r²SCAN run on orthorhombic Ti3SiN (Cmcm), Pd_{i} center (remark: with the framework broken) finished: interstitial palladium binding energy = -4.17 eV